Simulation summary

Calculations on an Y-for-Ti substitution (Y_Ti) in TiGeSe6 in No. 2 (site fraction 1/4) with r2SCAN+D3(BJ) yield a total magnetization of the cell of 0.995 Bohr magnetons and a max. atomic spin moment ms of 0.158 Bohr magnetons.

With MGGAC, we obtain for a Ti-for-Al substitution (Ti_Al) in chalcopyrite silver aluminum telluride (Ti doping level: 10%) a total magnetization of the cell of 1.025 Bohr magnetons and a max. atomic spin moment ms of 0.979 Bohr magnetons.